PbGeSTe [No. 8] by vdW-DF3-opt2 => energy of formation -0.35 eV/atom
ordered Na0.25K0.75Br [No. 65] by MS1 => energy of formation -1.86 eV/atom
Rb2YbCl4 [I4/mmm] by HSE06 => energy of formation -2.27 eV/atom
Fe2CoSn3 [No. 65] by r2SCAN => energy of formation 0.08 eV/atom
LiAlTe2 [P3m1] by WC => energy of formation -0.59 eV/atom
K2PtC2 [No. 164] by rSCAN => energy of formation -0.20 eV/atom
ordered Sc0.8Al0.2N [No. 71] by PBEsol => energy of formation -1.86 eV/atom
TiPt2In [Fm-3m] by GAM => energy of formation -0.59 eV/atom
MgLaAgIn [No. 216] by BEEF-vdW => energy of formation -0.35 eV/atom
ordered Sn1.5Ge1.5Pb2 [No. 160] by HSE06 => energy of formation 0.20 eV/atom
AgSbF4 [No. 123] by r2SCAN => energy of formation -1.94 eV/atom
ZrAu2Al [No. 225] by RPA@r2SCAN => energy of formation -0.54 eV/atom
ZnAg3 [Pm-3m] by rMS-RPBEl => energy of formation -0.04 eV/atom
Ta2Pd [Fmmm] by MS-PBEl => energy of formation -0.26 eV/atom
BaHfP2 [No. 166] by OFR2 => energy of formation -1.25 eV/atom
Sc3Y2N5 [No. 139] by PBEsol => energy of formation -1.93 eV/atom
In4SnGeS2 [No. 82] by LDA => energy of formation -0.25 eV/atom
MgAuZn [No. 6] by r2SCAN => energy of formation -0.33 eV/atom
BaLaNi2Ru2Ge4 [No. 21] by AM05 (remark: doubtful: it includes the strain energy of another functional's geometry) => energy of formation -0.51 eV/atom
Ag3AsS2Te2 [No. 5] by PBEsol => energy of formation -0.01 eV/atom
PtRhB2 [No. 119] by r2SCAN => energy of formation -0.11 eV/atom
Ga4AlAs2N3 [No. 1] by PBEsol => energy of formation -0.40 eV/atom
C15 TiCr2 by LDA => energy of formation -0.12 eV/atom
SrMg2S3 [P-3m1] by r2SCAN => energy of formation -1.87 eV/atom
MgAuCuGa [F-43m] by PBEsol => energy of formation -0.27 eV/atom
Ag3CuCl4 [I-42m] by PBEsol => energy of formation -0.41 eV/atom
TlSeO3F [No. 11] by r2SCAN+D3(BJ)-ATM => energy of formation -1.09 eV/atom
ScMoV4 [F-43m] by WC => energy of formation 0.11 eV/atom
InAl4PAs4 [No. 44] by AM05 => energy of formation -0.37 eV/atom
La2CuZn [No. 25] by mBEEF => energy of formation -0.26 eV/atom
Ca6Se3S2 [C2/m] by LDA (remark: doubtful: it includes the strain energy of another functional's geometry) => energy of formation -1.93 eV/atom
LaHf2Ni [No. 123] by PET-OMat-S (machine-learned potential) => energy of formation -0.04 eV/atom